First-principles data

When a neutral Ru vacancy in ScRu2P2 (I4/mmm) (25-atom cell) is calculated with rev-vdW-DF2, the DOS near E_F (about ±0.4 eV) is 0.432 states/eV per atom.

We ran LDA on orthorhombic FeSi₂ and found that its calculated largest E_g near the Fermi energy is 0.657 eV and its calculated electronic gap between occupied and empty levels is 0.657 eV. In experiments on it, the band gap is 0.85 eV (β, direct).